First-principles data

We ran RPBE ΔSCF on r2SCAN+rVV10 geometries on a surface Mo atom (bonded to H and 10 Mo; level with the adsorbate-free surface's top heavy atom; one of 2 alike) beside the adsorbed product of the step NH3 → NH2* + H* (NH3 dissociates at a bond to H) on clean Mo(110) surface (coverage 0.89 × 10¹⁴ cm⁻²) (remark: the product may have lower forms) and found that its Mo 3d5/2 binding energy (referenced to the Fermi level, calibrated to one measured line) is 227.72 eV and its Mo 3d5/2 binding energy shift relative to the substrate peak is -0.18 eV.